low-density non-crystalline InGaZnO<sub>4</sub> (mass density 5.24 g/cm³), O atom (bonded to 2 In and 2 Zn; 3.04 Å from the defect) at an O vacancy holding two H (charge 0; as two H on metals; the missing O was bonded to 2 Ga and 1 Zn; nearest metals Ga at 1.7 Å, Ga at 1.9 Å, Zn at 3.4 Å, In at 3.9 Å and Ga at 4.1 Å)
functional: r2SCAN
remark: not checked against measurements; a learned potential made the glass; with the core hole its sign may differ
initial-state O 1s binding-energy shift (relative to its element's mean in the defect-free film): 0.27 eV
initial-state O 1s binding-energy shift (relative to the same atom without the defect): -0.23 eV

gas-phase reaction Ni(dmamp)2 + H2O → Ni(OH)(dmamp) + Hdmamp, dmamp: 1-dimethylamino-2-methyl-2-propoxo
functional: PBE0-D3(BJ)
remark: not checked against measurements; the saddle lies below the separated products; a ground state's spin is unsure; the products need a change of spin; the barrier from the reactants' complex may be much higher
activation enthalpy at 298 K (one step, from separated reactants): 23.7 kJ/mol
activation entropy at 298 K and 1 bar (one step, from separated reactants): -148 J/(mol K)

ZrF<sub>4</sub> (β polymorph), (100) surface, reaction Zr(NH3)* + NH3(g) → Zr(NH3)2* at a top Zr atom (originally bonded to 6 F), 1.54 nm² cell
functional: HSE06-D3(BJ)//r2SCAN+rVV10
remark: not checked against measurements
reaction energy of the ligand's uptake: -1.04 eV

nickel monoaluminide [Pm-3m], single Al self-diffusion hop by the vacancy mechanism, 2.86 Å jump with fractional vector 1, 0, 0
functional: r2SCAN
remark: not checked against measurements
energy barrier: 1.55 eV